First-principles data

Calculations on Ca(SCN)2 [P42/nmc] with r²SCAN+rVV10 (remark: without LO-TO splitting) yield a highest phonon wavenumber at q = 0 (without LO–TO splitting) of 2112 1/cm.